PBEsol on r2SCAN geometries predicts that C on O's site (0.4 Å outside the electrode's outer plane; nearest its centre are C at 0.0 Å, Ti at 2.1 Å and Al at 2.1 Å) in a stack of amorphous HfO2 sandwiched between Ti3AlC(001) electrodes (remark: atoms' shifts narrowly missed their lab check; one small model of the interface; includes a wider rearrangement of the stack; atoms move off their sites; the stack's own moments are left out) has a change in Ti 2p binding energy on introducing the defect (initial-state model, 2-atom average at 3.8 Å from the defect centre) of 0.03 eV, an initial-state Ti 2p core-level shift (CLS) in binding energy due to the defect for a single atom at 3.9 Å from its centre (lower in value of 2 inequivalent sites there) of -0.07 eV and a defect-induced Ti 2p BE shift without final-state effects (one atom 3.9 Å from the defect center, higher signed value of the 2 site types there) of 0.00 eV.